Computed values

Task: estimate the DFT-PBEsol result for iron iridium cobalt silicide (Fe4IrCoSi2) (P-4m2).
Answer: density of states within about 0.2 eV of the Fermi level 0.451 states/eV per atom, spin polarisation near the Fermi level 6.39 %, shear modulus (Hill average) 93.62 GPa, Young's modulus (Hill average) 249.6 GPa, elastic constant C11 400.6 GPa and elastic constant C12 122.8 GPa

Task: estimate the DFT-PBEsol result for lutetium manganese ruthenium germanide (LuMnRuGe2) (I-4m2).
Answer: density of states within about 0.2 eV of the Fermi level 0.319 states/eV per atom, spin polarisation near the Fermi level 21.46 % and largest spin moment on one atom 2.671 μB

Q: What does HSE12 give for B4P2AsSb (P3m1)?
A: The onset of strong absorption (10 per μm) is 3.971 eV, the reflectance at 589 nm is 25.78 %, the refractive index at 589 nm is 3.063, the extinction coefficient at 589 nm is 0.001, the refractive index at 193 nm is 4.356 and the extinction coefficient at 193 nm is 3.790.

Q: What does HSE06+D3 give for H3Se2 (P1) (at 1 gigapascals)?
A: The longest distance from Se to its first shell of neighbours is 1.484 Å and the change in volume is -13.02 %.

Q: What does DFT (LDA) give for Ti5C4O (R-3m) (remark: doubtful: it includes the strain energy of another functional's geometry)?
A: The formation energy is -1.36 eV per atom.

Task: estimate the DFT-PBEsol result for intermetallic RuCu3Al3 (R3m) (ε_[11-20] = +1%, uniaxial).
Answer: volume 13.3 Å³ per atom

Task: estimate the hybrid DFT (HSE06) result for strontium calcium ruthenium oxide (SrCaRu2O6) (C2/m).
Answer: volume 11.5 Å³ per atom

Q: What does non-SCC DFTB+LJ (tight binding) give for C6H12 (P2_1/c) (at 3 gigapascals)?
A: The computed band gap is 14.82 eV.